* KNaCdSnS₄ (space group I4̄), point defect Ga_Cd, substitution level 1/4: r2SCAN lattice constant a 6.944 Å, lattice constant c 8.931 Å, mean distance from the doped site to its 4 nearest neighbours 2.303 Å, change in volume per atom 0.544 %
* Sc₂H₂ClBr₃ (space group P3m1), point defect Se_Br (site 3 of 3), substitution level 1/12: r2SCAN+D3(BJ) lattice constant a 3.562 Å, lattice constant c 13.49 Å, mean distance from the doped site to its 6 nearest neighbours 2.677 Å, change in volume per atom -0.436 %